Zr2SnS2Se4 (P3m1) was studied in LDA (remark: doubtful: the gap is so narrow that the bands may be crossed or inverted), where its calculated smallest direct gap equals 0.808 eV.